Simulation summary

r2SCAN predicts that a Ga atom (bonded to 5 O; 3.48 Å from the defect) at interstitial H (charge -1; as H on metal; nearest metals Ga at 1.6 Å, Zn at 2.2 Å, Ga at 2.5 Å, Zn at 2.9 Å and Zn at 3.0 Å) in non-crystalline Ga-Zn oxide of metal composition Ga:Zn = 1:1 (remark: such values missed their lab check; a learned potential made the glass; usually not the lowest form at this charge) has a quadrupole coupling C_Q of ⁷¹Ga of -24.4 MHz and a field-gradient asymmetry η of 0.66.
r2SCAN predicts that a Ga atom (bonded to 4 O; to 5 O without the defect; 2.53 Å from the defect) at an O vacancy (charge +2; the missing O was bonded to 3 Ga; nearest metals Ga at 1.8 Å, Ga at 2.3 Å, Ga at 2.4 Å, Ga at 2.5 Å and In at 3.5 Å) in non-crystalline In-Ga oxide of metal composition In:Ga = 1:5 (remark: such values missed their lab check; a learned potential made the glass) has a quadrupole coupling C_Q of ⁷¹Ga of -15.2 MHz and a field-gradient asymmetry η of 0.52.